First-principles data

Mn2SSe2 [No. 166] by rev-vdW-DF2 => unit-cell edge length a 3.499 Å, unit cell dimension c 26.00 Å, mass density 5.418 g/cm³, mean nearest-neighbor separation 2.480 Å
Fe6Ni2PdPt [No. 99] by PBEsol => transverse sound velocity v_t of the polycrystalline aggregate 2.840 km s⁻¹, elastic Debye temperature θ_D 413.6 K
AgCu7 [No. 187] by EAM (force field) => mean atomic volume 13.9 Å³ per atom
Al3Ga3InSb7 [No. 160] by PET-OMat-S+D3(BJ) (machine-learned potential) => C44 23.47 GPa, Poisson's ratio (Voigt–Reuss–Hill average) 0.275, H_V (empirical estimate) 3.974 GPa, aggregate compressional wave velocity V_P 4.119 km s⁻¹, transverse sound velocity v_t of the polycrystalline aggregate 2.293 km s⁻¹, elastic Debye temperature θ_D 245.2 K
Ag3Au3CoIn5 [No. 156] by AM05 => net spin moment 0.13 μ_B/atom
In3Te4 [No. 166] by LDA => mean density of states in a window of roughly ±0.2 eV centred on E_F 0.212 states/eV per atom
CsF6Os [No. 166] by rVV10 => largest atomic spin magnetic moment 2.191 Bohr magnetons
Lu2NaNbO6 [No. 14] by r2SCAN => average electron effective mass 1.62 mₑ
As2PbSn [No. 160], +2.4% shear, axes [11-20] and [1-100] by HSE12 => calculated E_gap 0.00 eV
MoO6RbTe [No. 162] by PBEsol+DMFT => largest long-lived d-shell local moment in the paramagnetic state 0.458 Bohr magnetons, max. instantaneous d moment 1.613 Bohr magnetons, mass enhancement factor 1.519
LaNi2O4 [No. 88] by r2SCAN => mean atomic volume 11.6 Å³ per atom
orthorhombic BaSi2 [Pnma], +1.2% biaxial strain in the (100) plane by r2SCAN => hole conductivity effective mass (directional harmonic mean) 0.535 mₑ, energy difference ΔE with respect to the unstrained lattice 1.510 meV per atom, average in-plane stress (σ_xx + σ_yy)/2 (tensile > 0) 0.726 GPa
Ga2AlP3 [Cm], Cm order with 39% unlike pairs by r2SCAN => energy per atom referenced to the Cm-ordered phase with 44% unlike pairs -0.424 meV per atom
AgMgTe4Zn2 [No. 40], same cell size and shape as MgAgZn2Se4 by r2SCAN => bulk modulus B_0 70 GPa
AgAuNa2Se2 [No. 187], same cell size and shape as Na2AgAuTe2 by LDA => mean density of states in a window of roughly ±0.2 eV centred on E_F 0.051 states/eV per atom
CuNi2Sn [P4/mmm] by LDA => mean density of states in a window of roughly ±0.2 eV centred on E_F 0.551 states/eV per atom, average v_F 4.689 10⁵ m/s
C6H12Se2 [No. 2] by rVV10 (remark: doubtful) => hole conductivity effective mass (directional harmonic mean) 3.698 mₑ
Mn2AlSi [I4/mmm], spins ferromagnetic by PBEsol => net spin moment 0.98 μ_B/atom
Al3CoNi2 [No. 123] by OFR2 => calculated E_gap 0.00 eV
MnFe5Co2 [I4/mmm] by MEAM (force field) => mean atomic volume 11.7 Å³ per atom
C10H4Br4N2 [No. 9], at 4 gigapascals by PET-MAD-S 1.6+D3(BJ) (machine-learned potential) => lowest ω_opt(Γ) (< 0 if imaginary) 51.75 cm^-1
FeLaO6Ru2 [No. 146] by PBEsol (remark: doubtful) => mean atomic volume 11.3 Å³ per atom
GeO4Pt [No. 109] by PBEsol => average electron effective mass 0.44 mₑ
Ag2F2SeSr2Te [No. 35] by PBEsol => hole conductivity effective mass (directional harmonic mean) 0.463 mₑ, Hill shear modulus 25.34 GPa, E_Hill 66.13 GPa, ω_max(Γ) of the simulation cell 294.0 cm^-1, relative energy vs. P4mm ordering 2.183 meV per atom, Poisson's ratio (Voigt–Reuss–Hill average) 0.305
CScSeY [No. 186] by PBEsol => mean density of states in a window of roughly ±0.2 eV centred on E_F 0.088 states/eV per atom, Hill shear modulus 75.81 GPa, E_Hill 186.0 GPa, C11 203.1 GPa, C12 68.34 GPa, C13 61.74 GPa
NiAgF4 [C2/m], on the lattice of PdAgF4 by SCAN+rVV10 => spin polarization near the Fermi level 84.77 %, largest atomic spin magnetic moment 1.663 Bohr magnetons
Bi2CsNaO12Ti4 [No. 38], (001) biaxial strain, ε_∥ = -1.5%, ε_⊥ = 0 by HSE06 => calculated E_gap 4.09 eV
O12Ti3Y4 [No. 148] by LAK => hole conductivity effective mass (directional harmonic mean) 1.101 mₑ
Nb6Ta [No. 139] by MACE-MPA-0 (machine-learned potential) (remark: without LO-TO splitting) => maximum zone-center phonon frequency (no LO-TO splitting) 208 cm^-1
CdMn3Se2Te2 [No. 160], at 1 gigapascals by PBEsol (remark: not the ground state) => calculated E_gap 0.00 eV
Co4Fe3Si [No. 123] by PBEsol => mean atomic volume 10.8 Å³ per atom
C4OSn5 [No. 166] by LDA (remark: doubtful: it includes the strain energy of another functional's geometry) => formation energy from the elements 0.74 eV atom⁻¹